Calculated properties

1. Hf3ZrCN3 (Pm-3m), -0.8% biaxial strain in the (110) plane: r2SCAN (remark: without LO-TO splitting) highest-frequency Γ mode without LO–TO splitting 587 1/cm
2. Ba2Bi2O2S3 (C2/m), -2.25% biaxial strain in the (100) plane, other dimensions held: r2SCAN (remark: without LO-TO splitting) highest-frequency Γ mode without LO–TO splitting 575 1/cm
3. ZrW2Mo5 (I4/mmm, tetragonal): HSE06 (remark: without LO-TO splitting) highest-frequency Γ mode without LO–TO splitting 275 1/cm
4. Sr2SiO4 (Fddd, orthorhombic): PET-MAD-S 1.6 (machine-learned potential) (remark: without LO-TO splitting) highest-frequency Γ mode without LO–TO splitting 878 1/cm